DFT results

[HSE06 on r2SCAN geometries] gallium(III) arsenide (GaAs) in F-43m, Be interstitial at the Ga-core 90° Shockley partial dislocation, Burgers vector 1/6⟨112⟩, line along ⟨110⟩, glide plane (111), core structure: glide set, with the double-period reconstruction, one defect per 16.0 Å of line (remark: the same calculation in r2SCAN missed its lab check in Si; includes the potential of a charged line, which depends on the cell): defect–dislocation binding energy at E_F = E_V + 0.45 eV, positive for attraction = 1.46 eV, defect–dislocation binding energy at E_F = E_V + 1.19 eV, positive for attraction = 1.21 eV
[dielectric-dependent r2SCAN hybrid on r2SCAN geometries] SiC in P63mc, interstitial B at the C core of the Frank partial of vacancy type, 4H polytype, Burgers vector 1/4[0001], line along ⟨11-20⟩, fault plane (0001), lowest core structure found, one defect per 12.3 Å of line (remark: the same calculation in r2SCAN missed its lab check in Si; the clean core has a lower form, which was corrected for; the core shifts or is rebuilt, so it depends on the defects' spacing): segregation energy from the bulk (charge state +1) to the dislocation core (charge state 0), Fermi level at mid-gap, sign chosen so that positive means attraction = 5.75 eV
[HSE06 on r2SCAN geometries] elemental silicon (Si) in Fd-3m, Rh dopant replacing Si at the Frank partial bounding an intrinsic stacking fault, Burgers vector 1/3⟨111⟩, line along ⟨110⟩, fault plane (111), core structure: 5/7 ring, with every atom fourfold, one defect per 15.4 Å of line (remark: the same calculation in r2SCAN missed its lab check): segregation energy from the bulk (charge state +1) to the dislocation core (charge state 0), Fermi level at mid-gap, sign chosen so that positive means attraction = 1.61 eV, defect–dislocation interaction energy at defect charge q = +1, with attraction counted as positive = 1.39 eV, defect–dislocation interaction energy at defect charge q = 0, with attraction counted as positive = 1.62 eV, defect–dislocation interaction energy at defect charge q = -1, with attraction counted as positive = 1.76 eV
[r2SCAN on RPBE geometries] cobalt metal (Co) in P63/mmc, helium interstitial at an ⟨a⟩ edge dislocation with {10-10} glide plane, 1/3⟨11-20⟩(1-100) slip system, line direction ξ = [0001], 1 defect per 8.2 Å of line length (remark: this method missed its lab check in other metals; this method wrongly puts fcc cobalt below hcp): defect–dislocation binding energy, positive for attraction = 1.61 eV